Calculated properties

Ru (space group P63/mmc, #194), ordered Rh-for-Ru substitution (1 per 16 Ru sites), cell formula Ru15Rh, SG P-6m2, charge 0, tensile axis [0001], other σ_ij = 0; DFT (PBEsol); true tensile stress at 11.2% strain: 43.6 GPa; true tensile stress at 12.5% strain: 42.9 GPa; true tensile stress at 15% strain: 42.2 GPa
Mo (space group Im-3m, #229), ordered Be-for-Mo substitution (1 per 16 Mo sites), neutral Mo15Be supercell, space group Pm-3m, uniaxial tension along [100], transverse stresses relaxed; r2SCAN meta-GGA; true tensile stress at 1% strain: 3.52 GPa; true tensile stress at 2.5% strain: 8.39 GPa; true tensile stress at 5% strain: 15.3 GPa; true tensile stress at 7.5% strain: 20.8 GPa; true tensile stress at 10% strain: 24.9 GPa; true tensile stress at 12.5% strain: 26.6 GPa
ZrN (space group Fm-3m, #225), stretched along [110], otherwise unconstrained; RPBE; true tensile stress at 1% strain: 3.20 GPa; true tensile stress at 2.5% strain: 7.78 GPa; true tensile stress at 5% strain: 14.8 GPa; true tensile stress at 7.5% strain: 20.9 GPa; true tensile stress at 10% strain: 26.4 GPa; true tensile stress at 12.5% strain: 30.7 GPa
ZnO (space group P63mc, #186), hexagonal wurtzite, one-dimensional strain perpendicular to (0001), lateral cell dimensions kept constant; DFT (PBEsol); true tensile stress at 1.2% strain: 2.58 GPa; true tensile stress at 3% strain: 6.46 GPa; true tensile stress at 6% strain: 12.6 GPa; true tensile stress at 9% strain: 18.1 GPa; true tensile stress at 12% strain: 22.2 GPa; true tensile stress at 13.4% strain: 22.9 GPa
Mo5Si3 (space group I4/mcm, #140), structure type W5Si3, tensile axis ∥ [100], other σ_ij = 0; r2SCAN meta-GGA; true tensile stress at 15% strain: 24.6 GPa; true tensile stress at 17.5% strain: 25.1 GPa; true tensile stress at 20% strain: 25.0 GPa; true tensile stress at 22.5% strain: 24.4 GPa
Ti5Si3 (space group P63/mcm), Mn5Si3-type structure, in tension along [2-1-10], other stresses relaxed; RPBE; true tensile stress at 1% strain: 2.18 GPa; true tensile stress at 2.5% strain: 5.33 GPa; true tensile stress at 5% strain: 10.1 GPa; true tensile stress at 7.5% strain: 14.2 GPa; true tensile stress at 10% strain: 17.8 GPa; true tensile stress at 12.5% strain: 20.7 GPa
FeAl (space group Pm-3m, #221), stretched along [110], otherwise unconstrained; RPBE; true tensile stress at 1% strain: 2.64 GPa; true tensile stress at 2.5% strain: 6.41 GPa; true tensile stress at 5% strain: 12.1 GPa
PtAl2 (space group Fm-3m), fluorite-type structure, under a constant hydrostatic pressure of 4 GPa, in tension along [100], other stresses relaxed, stress and strain counted from the hydrostatic state; DFT (PBEsol) (remark: past the first instability in r2SCAN); true tensile stress at 25% strain: 21.4 GPa; true tensile stress at 27.5% strain: 24.0 GPa; true tensile stress at 30% strain: 26.6 GPa; true tensile stress at 32.5% strain: 29.4 GPa; true tensile stress at 35% strain: 32.1 GPa; true tensile stress at 37.5% strain: 34.4 GPa
RuO2 (space group P42/mnm, #136), rutile-type, [001] uniaxial tension, all other stress components relaxed; DFT (PBEsol) (remark: past the first instability in r2SCAN); true tensile stress at 15% strain: 53.8 GPa; true tensile stress at 17.5% strain: 57.2 GPa; true tensile stress at 20% strain: 58.5 GPa; true tensile stress at 21.2% strain: 57.9 GPa; true tensile stress at 22.5% strain: 56.0 GPa
NaCl (space group Fm-3m, #225), stretched along [111], otherwise unconstrained; r2SCAN meta-GGA (remark: past the first instability in r2SCAN); true tensile stress at 37.5% strain: 11.8 GPa; true tensile stress at 40% strain: 12.1 GPa; true tensile stress at 42.5% strain: 12.3 GPa; true tensile stress at 45% strain: 12.5 GPa; true tensile stress at 47.5% strain: 12.6 GPa; true tensile stress at 50% strain: 12.7 GPa
TaAl3 (space group I4/mmm, #139), D022 structure, uniaxial tension along [001] at a constant hydrostatic pressure of 8 GPa, all other stress components relaxed, stress and strain measured from the hydrostatic state; r2SCAN meta-GGA (remark: past the first instability in r2SCAN); true tensile stress at 17.5% strain: 37.7 GPa; true tensile stress at 20% strain: 39.7 GPa; true tensile stress at 22.5% strain: 41.1 GPa; true tensile stress at 25% strain: 41.8 GPa; true tensile stress at 27.5% strain: 42.0 GPa; true tensile stress at 30% strain: 41.8 GPa
RhAl (space group Pm-3m), in tension along [100], other stresses relaxed; r2SCAN meta-GGA; true tensile stress at 1% strain: 2.67 GPa; true tensile stress at 2.5% strain: 5.12 GPa; true tensile stress at 5% strain: 7.15 GPa; true tensile stress at 7.5% strain: 10.0 GPa; true tensile stress at 10% strain: 12.8 GPa; true tensile stress at 12.5% strain: 15.2 GPa
Cu (space group Fm-3m, #225), ordered Mg-for-Cu substitution (1 per 16 Cu sites), neutral Cu15Mg cell of space group Im-3m, uniaxial tension along [110], other stress components relaxed; DFT (PBEsol); true tensile stress at 1% strain: 1.39 GPa; true tensile stress at 2.5% strain: 2.98 GPa; true tensile stress at 5% strain: 4.49 GPa; true tensile stress at 6.2% strain: 4.78 GPa; true tensile stress at 6.9% strain: 4.84 GPa; true tensile stress at 7.5% strain: 4.79 GPa
NiAl (space group Pm-3m, #221), one-dimensional strain normal to (110), laterally clamped; RPBE; true tensile stress at 1.2% strain: 3.10 GPa; true tensile stress at 3% strain: 7.30 GPa; true tensile stress at 6% strain: 13.1 GPa; true tensile stress at 9% strain: 17.5 GPa
W (space group Im-3m, #229), ordered In-for-W substitution (1 per 16 W sites), neutral W15In supercell, space group Pm-3m, uniaxial tension along [100], transverse stresses relaxed; r2SCAN meta-GGA; true tensile stress at 1% strain: 3.65 GPa; true tensile stress at 2.5% strain: 8.64 GPa; true tensile stress at 5% strain: 15.6 GPa; true tensile stress at 7.5% strain: 20.4 GPa; true tensile stress at 10% strain: 22.9 GPa; true tensile stress at 12.5% strain: 24.1 GPa
Co (space group P63/mmc), in tension along [0001], other stresses relaxed; r2SCAN meta-GGA; true tensile stress at 1% strain: 3.23 GPa; true tensile stress at 2.5% strain: 7.92 GPa; true tensile stress at 5% strain: 14.9 GPa; true tensile stress at 7.5% strain: 20.5 GPa; true tensile stress at 10% strain: 24.7 GPa
WC (space group P-6m2), WC-type structure, under a constant hydrostatic pressure of 8 GPa, in tension along [2-1-10], other stresses relaxed, stress and strain counted from the hydrostatic state; DFT (PBEsol); true tensile stress at 15% strain: 61.4 GPa; true tensile stress at 17.5% strain: 65.8 GPa; true tensile stress at 20% strain: 68.6 GPa; true tensile stress at 22.5% strain: 69.2 GPa; true tensile stress at 25% strain: 69.0 GPa; true tensile stress at 27.5% strain: 64.4 GPa
NbAl3 (space group I4/mmm, #139), D022 structure, uniaxial tension along [100] at a constant hydrostatic pressure of 4 GPa, all other stress components relaxed, stress and strain measured from the hydrostatic state; r2SCAN meta-GGA; true tensile stress at 1% strain: 2.38 GPa; true tensile stress at 2.5% strain: 5.88 GPa; true tensile stress at 5% strain: 11.4 GPa; true tensile stress at 7.5% strain: 16.5 GPa; true tensile stress at 10% strain: 21.0 GPa; true tensile stress at 12.5% strain: 24.6 GPa